Calculated properties

- CsSe8V5 in C2/m, monoclinic, Sb incorporated on the Se sublattice (site 4 of 4), 1 in 24: r²SCAN density of states within about 0.4 eV of the Fermi level 0.428 states/eV per atom, spin polarisation near the Fermi level 91.95 %, net spin moment of the cell 29 μB, largest spin moment on one atom 2.071 μB
- PtRh in P4/nmm, tetragonal, neutral antisite Rh on the Pt sublattice, 32-atom cell: v2-sregTM density of states within about 0.4 eV of the Fermi level 1.488 states/eV per atom
- Al4C3 in C2/m, monoclinic: HSE onset of strong absorption (10 per μm) 4.227 eV, reflectance at 589 nm 21.44 %, refractive index at 589 nm 2.725, extinction coefficient at 589 nm 0.000, refractive index at 193 nm 2.916, extinction coefficient at 193 nm 2.267 [measured: Al4C3 (phase not stated): refractive index = 2.7 (at 589 nm, hexagonal)]
- CsC in Pnma, P substituting for C (6-fold site), 1 in 16: r²SCANh theoretical widest gap near the Fermi level 2.049 eV, theoretical gap between filled and empty levels 1.092 eV, net spin moment of the cell 1 μB, largest spin moment on one atom 0.264 μB
- Ru4Pt in P63/mmc, Pd substituting for Pt, 12.5% Pd: GGA-PBEsol density of states within about 0.4 eV of the Fermi level 0.927 states/eV per atom
- Y2PoTe in P4/mmm: r²SCAN+SOC theoretical band gap 0.00 eV
- Bi2FInO4 in C2/m, monoclinic, neutral native O interstitial, 24-atom cell, from the pure elements: MACE-MPA-0 (machine-learned potential) formation energy 1.71 eV
- FeHf2Mn3 in R-3m, rhombohedral, Mg incorporated on the Mn sublattice, 1 in 12: HSE density of states within about 0.4 eV of the Fermi level 0.438 states/eV per atom, spin polarisation near the Fermi level -12.81 %, net spin moment of the cell 34.87 μB, largest spin moment on one atom 3.343 μB
- Nb3B2 in P4/mbm: PET-OMat-S (machine-learned potential) formation energy -0.63 eV per atom
- CuGaO4Sn2 in C2/m, monoclinic, neutral antisite Cu on the Sn sublattice, 32-atom cell, from the pure elements: MACE-MPA-0+D3(BJ) (machine-learned potential) formation energy 1.73 eV
- WSSe in Pm: HISS mean electron effective mass 0.48 electron masses
- PSb2Y3 in I4/mmm, tetragonal, (100) slab, 10.5 Å film: r²SCAN+rVV10+SOC (remark: doubtful: it includes the strain energy of another functional's geometry) surface energy 1.34 J/m²